Simulation summary

r2SCAN gives rhombohedral thallium silver oxide TlAgO2 (R-3m) a net moment of 0.0 μB/atom.
r2SCAN+rVV10 gives orthorhombic Cu2CdSiTe4 (Pmn2_1) a net moment of 0.0 μB/atom.
r2SCAN predicts that orthorhombic Pd-Al compound Pd5Al2 (Cccm) has a net moment of 0.0 μB/atom.
r2SCAN predicts that monoclinic IrAs3O9 (C2/c) has a net moment of 0.0 μB/atom.
r2SCAN+rVV10 gives orthorhombic rubidium zinc iodide RbZnI3 (Cmc2_1) a net moment of 0.0 μB/atom.
HSE06 gives Ga2AlN3 (Cmc21) a net moment of 0.0 μB/atom.
HSE06 predicts that tetragonal calcium tin oxide Ca5Sn3O (I4/mcm) has a net moment of 0.0 μB/atom.
r2SCAN gives tetragonal scandium nitride Sc2N (I4_1/amd) a net moment of 0.2 μB/atom.
r2SCAN predicts that hexagonal Nb-Cu compound Nb4Cu3 (P6/mmm) has a net moment of 0.0 μB/atom.
r2SCAN0 gives alpha-SnO (P4/nmm) a net moment of 0.0 μB/atom.
B3LYP predicts that trigonal yttrium scandium nitride Y2ScN3 (P-3m1) has a net moment of 0.0 μB/atom.
r2SCAN+rVV10 predicts that monoclinic Nd5O4(TeO3)2Cl3 (C2/m) (remark: 4f moments left out) has a net moment of 0.0 μB/atom.
PBEsol predicts that Sc5O7 (C2/m) has a net moment of 0.0 μB/atom.
r2SCANh predicts that tetragonal ordered CdSn0.5Ge0.5P2 (I-4) has a net moment of 0.0 μB/atom.
r2SCANh gives Ca2Nb2O7 (Cmcm) a net moment of 0.0 μB/atom.
HSE06 gives orthorhombic strontium bismuth titanium oxide SrBi4Ti4O15 (Cmcm) a net moment of 0.0 μB/atom.
r2SCAN predicts that monoclinic silver cadmium indium selenide AgCdInSe3 (Cm) has a net moment of 0.0 μB/atom.
r2SCAN gives Mn2AlCr3Se8 (R-3m) a net moment of 1.4 μB/atom.
r2SCAN+rVV10 gives NaSr3TaO6 (R-3c) a net moment of 0.0 μB/atom.
HSE06+D3 predicts that monoclinic As2Se3 (P2_1/c) has a net moment of 0.0 μB/atom.
r2SCAN gives monoclinic ordered Hf0.5Ti2.5N2 (C2/m) a net moment of 0.0 μB/atom.
vdW-DF-cx gives rhombohedral zirconium carbide Zr2C (R-3m) a net moment of 0.0 μB/atom.
r2SCAN predicts that W2N3 (Cm) has a net moment of 0.0 μB/atom.
r2SCAN gives hexagonal W5Si3N (P6_3/mcm) a net moment of 0.0 μB/atom.